Simulation summary

half-Heusler TbNiSb (space group F-43m) by DFT-r2SCAN => electron effective mass 0.67 m0
KCuS (space group Pnma) by r²SCAN+rVV10 => slope of Eg versus pressure -41.2 meV/GPa, computed band gap volume deformation potential 0.82 eV, computed aV (lowest direct gap) 0.69 eV, bulk modulus of elasticity 19.8 GPa
Ba2YCu4O8 (space group Cmmm) by DFT-r2SCAN => magnetization M 0.00 μ_B/atom
Ca2Ir2Al3 (space group C2/m, monoclinic) by DFT-r2SCAN => mean Bader charge on calcium atoms 1.37 e, mean Bader charge on iridium atoms -3.59 e, mean Bader charge on aluminum atoms 1.48 e
Sc4Sb2AsS (space group P2/m, monoclinic) by DFT-r2SCAN => mean Bader charge on scandium atoms 1.62 e, mean Bader charge on antimony atoms -1.56 e, mean Bader charge on arsenic atoms -1.80 e, mean Bader charge on sulfur atoms -1.55 e
Y3Rh3In2Sn (space group Amm2, orthorhombic) by DFT-r2SCAN => Bader volume averaged over Y sites 15.5 Å3, Bader volume averaged over Rh sites 25.1 Å3, Bader volume averaged over In sites 22.4 Å3, Bader volume averaged over Sn sites 23.2 Å3
C8H24AsInSi2 (space group P-1, triclinic) by r²SCAN+rVV10 => n(In 5s) per atom summed over filled states 1.0, centroid of the occupied In 5s PDOS (E_VBM = 0) -4.38 eV, n(In 5p) per atom summed over filled states 1.5, n(Si 3p) per atom summed over filled states 2.0, n(C 2p) per atom summed over filled states 3.7, centroid of the occupied C 2p PDOS (E_VBM = 0) -4.18 eV
Cs2Cu3NiF10 (space group P-1) by r²SCAN+U => shortest Cu–F bond length 1.85 Å, shortest Ni–F bond length 1.98 Å, shortest Cs–F bond length 2.88 Å